Compound & System & Functional & Remark & q_Ga (IAO, ground state) [e] \\
\hline
fully strained Al0.25Ga0.75N epilayer on GaN(0001) & Ga atom (bonded to 3 N at 1.96 to 2.00 Å; 1.9 Å from the defect's centre; 1.6 Å into the GaN from the interface at the N face (000-1) of GaN) at an N vacancy (charge 0; spin moment 1 μB; 0.9 Å into the GaN from the interface at the N face (000-1) of GaN) in a stack & HSE06 hybrid DFT & one small model of the interface; the alloy is an ordered stand-in & 0.60 \\
SiO2/GaN (polar faces) & Ga atom (bonded to 3 N at 1.87 to 1.88 Å; 2.4 Å from the defect's centre; 5.7 Å into the GaN from the interface at the Ga face (0001) of GaN) (the higher in binding energy of 2 such) at an N vacancy (charge +3; 5.9 Å into the GaN from the interface at the N face (000-1) of GaN) in a stack & HSE06 hybrid DFT & one small model of the interface & 0.89 \\
amorphous SiO2 on β-Ga2O3(001) & Ga atom (bonded to 5 O at 1.87 to 2.04 Å; 1.2 Å into the β-Ga2O3 from the interface) in a stack & HSE06 hybrid DFT & one small model of the interface & 1.18 \\
Al2O3/As-terminated In0.5Ga0.5As(001) & Ga atom (bonded to 4 As at 2.47 to 2.59 Å; 2.6 Å into the In0.5Ga0.5As from the interface) in a stack & HSE06 hybrid DFT & one small model of the interface; the alloy is an ordered stand-in & 0.08 \\